{"compound": "monoclinic zirconium dioxide", "system": "F_O–N_O complex, charge 0, on the O site with 3 Zr at 2.05 to 2.16 Å and the O site with 4 Zr at 2.15 to 2.27 Å, atom: Zr with 5 O at 2.06 to 2.26 Å, 1 N at 2.12 Å and 1 F at 2.32 Å, 2.1 Å from the defect", "method": "HSE06 ΔSCF on r2SCAN geometries", "remark": "such values missed their lab check, which had only other elements", "Zr 3d core-level shift (CLS) referenced to the ideal bulk crystal [eV]": -0.31}